DFT results

compound; space group; case; method; remark; A_iso(²⁹Si) [MHz]; A_dip(²⁹Si) (A∥ = A_iso + 2A_dip) [MHz]
diamond cubic Si; No. 227; Sn–Fe complex (Sn_Si–Fe_i), charge +1, spin 3/2, about C2v symmetry, nucleus: Si with 4 Si at 2.34 to 2.41 Å and 1 Fe at 2.77 Å, 2.77 Å from the atom with the most spin, mean of 4 alike; PBEsol on HSE06 geometries; the isotropic part lacks core polarization; -4.46; -0.64
4H-SiC; No. 186; W dopant on a Si site (W_Si), 4H polytype, charge -1, spin 3/2, on the hexagonal site of Si, about C3v symmetry, nucleus: Si with 4 C at 1.85 to 1.90 Å, 3.05 Å from the atom with the most spin, mean of 3 alike; PBEsol on HSE06 geometries; "a mean over unlike nuclei or directions; the isotropic part lacks core polarization"; -25.4; 0.63